Computed values

r²SCAN gives the (11-20) PtKO6I surface (P312) (7.8 Å film) a conduction band minimum below the vacuum level of 5.40 eV.
HSE12s gives a neutral Si vacancy in a sheet of SiAsS (36-atom cell) a conduction band minimum below the vacuum level of 5.21 eV.
MS1 gives the (110) surface of K2NiF6 (Fm-3m) (11.4 Å film) a conduction band minimum below the vacuum level of 5.88 eV.
HSE gives the (100) CdLiPSe4 surface (I-4) (12.4 Å film) a conduction band minimum below the vacuum level of 3.57 eV.
TASK gives a (001) film of Ba4PbAt4 (about 11 Å thick (on the ordered crystal's own axes), with I for the outermost At) a conduction band minimum below the vacuum level of 1.33 eV.
r²SCAN gives the (100) Hg2AgBSe4 surface (I-4) (11.5 Å film) a conduction band minimum below the vacuum level of 4.90 eV.
revTPSS gives the (110) lithium metasilicate surface (Cmc21) (14.0 Å film) a conduction band minimum below the vacuum level of 1.19 eV.
r²SCAN+D3(BJ) gives a sheet of Hf2Pt3S7Se3 (Cm) (2 layers) (remark: doubtful) a conduction band minimum below the vacuum level of 4.81 eV.
GGA-PBEsol predicts that the (11-20) cadmium oxide surface (P63/mmc) (9.6 Å film) has a conduction band minimum below the vacuum level of 5.19 eV.
r²SCAN gives the (110) K2RbH2F surface (I4/mmm) (8.4 Å film) a conduction band minimum below the vacuum level of 0.35 eV.
HSE12 predicts that the (100) surface of SrO3 (Aea2) (17.6 Å film) has a conduction band minimum below the vacuum level of 0.71 eV.
GGA-PBEsol predicts that the (11-20) cesium hexafluoroaurate surface (R-3m) (12.1 Å film) has a conduction band minimum below the vacuum level of 6.44 eV.
GGA-PBEsol predicts that the (100) surface of SrCaSb (I4/mmm) (4.8 Å film) has a conduction band minimum below the vacuum level of 2.24 eV.
HISS gives a neutral S vacancy (site 5 of 6) in a sheet of Sb3AsS6 (40-atom cell) (remark: doubtful) a conduction band minimum below the vacuum level of 4.35 eV.
LDA predicts that the (010) surface of InGaBP3 (Cm) (9.1 Å film) has a conduction band minimum below the vacuum level of 4.50 eV.
r²SCAN gives the (100) Sc4YN5 surface (I4/m) (3.6 Å film) a conduction band minimum below the vacuum level of 2.35 eV.